DFT results

## spinel MnFe2O4 (Fd-3m), element: Fe
PBEsol+U+V results
mean U_LR: 5.79 eV
mean linear-response V (metal–ligand): 0.88 eV
d-state share of the valence band edge calculated with PBEsol+U+V: 17 %